Crystal  Space group  Case  Theory  Remark  Result  expt.
Ge3Si3P4As2  Cm, #8  -  PBE+D3(BJ)  -  formation energy -0.05 eV atom⁻¹  -
Zn6CdO7  C2/m, #12  -  DFT (PBE)  -  unit-cell edge length a 10.29 Å; b-axis length 3.097 Å; unit cell dimension c 9.413 Å; β (conventional cell) 95.69 deg  -
Pt7Au  Fm-3m  neutral Au vacancy, 32-atom cell  DFT (PBEsol)  -  average outward relaxation of the first-neighbor shell around the defect -0.080 Å; maximum atomic displacement in the host lattice 0.080 Å  -
ordered Sn0.25Si0.75O2  C2/m, #12  substitutional N on the O site (N_{O}) (next to 3 Si), x_N = 4.17%  DFT (PBE)  -  unit-cell edge length a 8.690 Å; b-axis length 5.721 Å; unit cell dimension c 4.403 Å; mean distance between the dopant and its 3 nearest neighbours 1.914 Å; volume change per atom 0.540 %  -
NbTiCN  P4/mmm, #123  neutral Nb monovacancy (V_{Nb}), 32 atoms per supercell, pure elements as reference  AM05  doubtful: it includes the strain energy of another functional's geometry  E_f 5.00 eV  -
TaHfC2  P4/mmm, #123  -  DFT (PBE)  doubtful: it includes the strain energy of another functional's geometry  formation energy -0.83 eV atom⁻¹  -
FeCoB2  Amm2  (010) surface, 7.2 Å film  r²SCAN+rVV10  -  magnetic moment per atom 0.66 μB per atom  -
beta-cuprous chloride  -  -  DFT (PBE)  -  unit-cell edge length a 3.830 Å; unit cell dimension c 6.340 Å; density 4.081 g/cm3; ⟨dNN⟩ 2.341 Å; shortest interatomic distance d_min 2.341 Å  a = 3.91, c = 6.42 Å (wurtzite, 298 K); CuCl (nantokite, F-43m): density 4.136 g/cm³ (298 K)
δ-titanium dihydride(110)  Fm-3m, #225  10.9 Å thick film  DFT (PBE)  -  surface energy per unit area 1.63 J/m^2  -
SnCs2GeBrCl5  Pmmm, #47  -  DFT (PBEsol)  doubtful: the cell and its end members may not have kept one structure  ΔE_mix vs. P4/mmm Cs2SnGeBr6 and P4/mmm Cs2SnGeCl6 -3.402 meV atom⁻¹  -
Sr2CdHg  Fm-3m  -  SCAN  -  V/N 31.4 Å^3/atom  -
Ta2O5  Cmmm  (010) surface, 19.7 Å film  DFT (PBEsol)  doubtful: it includes the strain energy of another functional's geometry  surface energy per unit area 0.79 J/m^2  -